DFT results

Crystal & Space group & Case & Theory & Remark & Result \\
\hline
Mg interstitial in a-AlN & - & charge 0, mean over cells' lowest sites & PBEsol on r²SCAN geometries & not checked against measurements; a learned potential made the glass & solution energy (against bulk Mg) 0.63 eV; solution energy (against a free Mg atom) -1.08 eV \\
pentatitanium trisilicide (Ti5Si3) & P63/mcm, No. 193 & one O atom captured by the Si monovacancy, O next to 3 Ti, including the vacancy's formation, O taken from H2O with release of H2, removed Si referred to the pure element & r²SCAN & not checked against measurements; a site further from the vacancy may bind it more & solution energy (without zero-point energy) 1.61 eV; solution energy (with zero-point energy) 1.37 eV \\
an extra Cu atom in amorphous Ni55W45 & - & relaxed from the largest voids, mean over sites & r²SCAN & not checked against measurements; a learned potential made the glass & solution energy (against bulk Cu) 0.36 eV; solution energy at the easiest hop's saddle (against bulk Cu) 2.15 eV \\
amorphous Si40O70 (SiOₓ, x = 1.75) & - & one H2O molecule, at one cell's lowest site, centred 2.71 Å from the nearest atom of the undisturbed glass, closest contact H to O 2.06 Å & PBE0-D3(BJ) on r²SCAN+rVV10 geometries & not checked against measurements; the glass is a bond-switching model & solution energy (from the free gas, negative if bound) -0.59 eV \\
amorphous carbon-doped silicon oxide (SiCOH) with a methyl/Si molar ratio of unity (represented by Si22C22O33H66) & - & one H2 molecule, at one cell's lowest site, centred 2.37 Å from the nearest atom of the undisturbed glass, closest contact H to H 2.50 Å & PBE0-D3(BJ) on r²SCAN+rVV10 geometries & not checked against measurements; the glass is a bond-switching model & solution energy (from the free gas, negative if bound) -0.10 eV \\
non-crystalline SiC hydrogenated to 42 at.% H (cell formula Si40C44H60) & - & one CO2 molecule, at one cell's lowest site, centred 2.49 Å from the nearest atom of the undisturbed glass, closest contact O to H 2.32 Å & r²SCAN+rVV10 & not checked against measurements; the glass is a bond-switching model; for the intact gas, which may also react with the glass & solution energy (from the free gas, negative if bound) -0.38 eV; zero-point correction to the solution energy 0.03 eV \\
titanium carbosilicide (Ti3SiC2) & P63/mmc, No. 194 & Al_Si & r²SCAN & not checked against measurements & solution energy (against bulk Al and bulk Si) 0.24 eV \\
non-crystalline Ta2O5 & - & one H2 molecule, at one cell's lowest site, centred 2.4 Å from the nearest atom of the undisturbed glass, closest contact H to O 2.21 Å & PBE0-D3(BJ) on r²SCAN+rVV10 geometries & not checked against measurements; a learned potential made the glass & solution energy (from the free gas, negative if bound) 0.00 eV \\
titanium trialuminide (TiAl3) & I4/mmm, No. 139 & Zn_Al, the lowest of the inequivalent sites & PBEsol on r²SCAN geometries & not checked against measurements & solution energy (against bulk Zn and bulk Al) 0.47 eV \\
titanium diboride (TiB2) & P6/mmm, No. 191 & Ru_B, rich limits set by the pure elements or spontaneous vacancies, ignoring other compounds & PBEsol on r²SCAN geometries & not checked against measurements; may not be converged with the cell's size & solution energy (Ti-rich, Ru from bulk Ru) 5.87 eV; solution energy (B-rich, Ru from bulk Ru) 7.57 eV \\
non-crystalline Si4O5N2 & - & one CO2 molecule, at one cell's lowest site, centred 2.58 Å from the nearest atom of the undisturbed glass, closest contact C to O 2.68 Å & r²SCAN+rVV10 & not checked against measurements; a learned potential made the glass; for the intact gas, which may also react with the glass & solution energy (from the free gas, negative if bound) -0.36 eV; zero-point correction to the solution energy 0.04 eV \\
Ru interstitial in a-Y2Si2O7 & - & charge +2, Fermi level at mid-gap, mean over cells' lowest sites & HSE06 on r²SCAN geometries & not checked against measurements; a learned potential made the glass & solution energy (against a free Ru atom) -2.95 eV \\
columbium (Nb) & Im-3m, No. 229 & one carbon atom captured by a single vacancy, C next to 6 Nb, including the vacancy's formation, C taken from diamond & PBEsol on rescaled r²SCAN geometries & not checked against measurements & solution energy (without zero-point energy) 1.67 eV \\
interstitial Cu atom in amorphous hydrogenated silicon carbonitride, a-SiCN:H, containing 39 at.% H & - & charge +1, Fermi level at mid-gap, mean over cells' lowest sites & DD-PBE0 on r²SCAN geometries & not checked against measurements; the glass is a bond-switching model; the glass settled further in some cells & solution energy (against a free Cu atom) -1.44 eV \\
extra Cd atom in FSG dielectric (SiOF) (7% F) & - & charge 0, mean over cells' lowest sites & PBEsol on r²SCAN geometries & not checked against measurements; the glass is a bond-switching model & solution energy (against bulk Cd) 1.22 eV; solution energy (against a free Cd atom) 0.02 eV \\
tantalum disilicide (TaSi2) & P6222, No. 180 & Ti_Ta & RPBE on r²SCAN geometries & not checked against measurements & solution energy (against bulk Ti and bulk Ta) -0.37 eV \\
amorphous SiBCN containing 8 atomic percent hydrogen (modeled as Si28B24N54C8H10) & - & one NH3 molecule, at one cell's lowest site, centred 2.24 Å from the nearest atom of the undisturbed glass, closest contact N to Si 2.05 Å & r²SCAN+rVV10 & not checked against measurements; the glass is a bond-switching model; for the intact gas, which may also react with the glass & solution energy (from the free gas, negative if bound) -1.41 eV; zero-point correction to the solution energy 0.15 eV \\
amorphous SiOCN containing 11 atomic percent hydrogen (modeled as Si40O40N18C10H14) & - & one triplet O2 molecule, at one cell's lowest site, centred 2.92 Å from the nearest atom of the undisturbed glass, closest contact O to H 2.56 Å & PBE0-D3(BJ) on r²SCAN+rVV10 geometries & not checked against measurements; the glass is a bond-switching model; the search can miss sites where the gas takes an electron or reacts & solution energy (from the free gas, negative if bound) -0.26 eV \\
non-crystalline SiCN hydrogenated to 39 at.% H (cell formula Si36N22C28H54) & - & one CO2 molecule, at one cell's lowest site, centred 2.84 Å from the nearest atom of the undisturbed glass, closest contact O to H 2.66 Å & r²SCAN+rVV10 & not checked against measurements; the glass is a bond-switching model; for the intact gas, which may also react with the glass & solution energy (from the free gas, negative if bound) -0.43 eV; zero-point correction to the solution energy 0.01 eV \\
non-crystalline Si2N2O & - & one He atom, at one cell's lowest site, centred 3.08 Å from the nearest atom of the undisturbed glass, closest contact He to O 3.08 Å & r²SCAN+rVV10 & not checked against measurements; a learned potential made the glass & solution energy (from the free gas, negative if bound) -0.06 eV; zero-point correction to the solution energy 0.02 eV \\
Bi interstitial in a-W2N & - & relaxed from the largest voids, mean over sites & r²SCAN & not checked against measurements; a learned potential made the glass & solution energy (against bulk Bi) 2.07 eV \\
V & Im-3m & N trapped at a vacancy, N next to 5 V, including the vacancy's formation, N taken from NH3 with release of H2 & PBEsol on rescaled r²SCAN geometries & not checked against measurements; run without spin, though r2SCAN would give the crystal moments; a site further from the vacancy may bind it more & solution energy (without zero-point energy) 0.65 eV; solution energy (with zero-point energy from r2SCAN) 0.24 eV \\
Al3Sc & Pm-3m & interstitial I, most stable site, I takes a site of Al and pushes that atom out, I next to 10 Al and 4 Sc, host Al displaced off the lattice sites, I taken from I2 gas & r²SCAN & not checked against measurements; the small cell strains the interstitial, raising its energy & solution energy (without zero-point energy) 5.55 eV; solution energy (with zero-point energy) 5.56 eV \\
Na interstitial in a-ZrSiO4 & - & charge +1, Fermi level at mid-gap, mean over cells' lowest sites & HSE06 on r²SCAN geometries & not checked against measurements; a learned potential made the glass & solution energy (against a free Na atom) -3.84 eV \\
In interstitial in a-Al2O3 & - & charge +2, Fermi level at mid-gap, mean over cells' lowest sites & PBEsol on r²SCAN geometries & not checked against measurements; a learned potential made the glass & solution energy (against bulk In) 2.04 eV; solution energy (against a free In atom) -0.69 eV \\
gold dialuminide (AuAl2) & Fm-3m, No. 225 & one F atom captured by the Al monovacancy, F next to 1 Al, including the vacancy's formation, F taken from F2 gas, removed Al referred to the pure element & RPBE on rescaled r²SCAN geometries & not checked against measurements; it has a very soft mode at the vacancy, so its vibrations are rough & solution energy (with zero-point energy from r2SCAN) -0.79 eV \\
dinickel silicide (Ni2Si) & Pnma, No. 62 & one C atom captured by the Ni monovacancy, the lowest of the inequivalent Ni sites, C next to 3 Ni and 3 Si, including the vacancy's formation, C taken from CH4 with release of H2, removed Ni referred to the pure element & r²SCAN & not checked against measurements & solution energy (without zero-point energy) 4.97 eV; solution energy (with zero-point energy) 4.40 eV \\
Al interstitial in a-W36Si14N50 & - & relaxed from the largest voids, mean over sites & r²SCAN & not checked against measurements; a learned potential made the glass; the glass settled further at some sites & solution energy (against bulk Al) -1.26 eV \\
Ir interstitial in a-Ta40W35Si25 & - & relaxed from the largest voids, mean over sites & r²SCAN & not checked against measurements; a learned potential made the glass; the glass settled further at some sites & solution energy (against bulk Ir) -0.47 eV \\
Ni2Al3 & P-3m1 & C trapped at a vacancy of Al, the lowest of the inequivalent Al sites, C next to 4 Ni and 1 Al, including the vacancy's formation, C taken from diamond, removed Al referred to the pure element & RPBE on rescaled r²SCAN geometries & not checked against measurements & solution energy (without zero-point energy) 4.23 eV \\
Ti2AlC & P63/mmc & interstitial Co & r²SCAN & not checked against measurements & solution energy (against bulk Co) 0.75 eV \\
interstitial Ba in a-SiN:H with 20 at.% H & - & charge +1, Fermi level at mid-gap, mean over cells' lowest sites & PBEsol on r²SCAN geometries & not checked against measurements; the glass is a bond-switching model; charge or spin leaves the guest in some cells & solution energy (against bulk Ba) -1.26 eV; solution energy (against a free Ba atom) -3.37 eV \\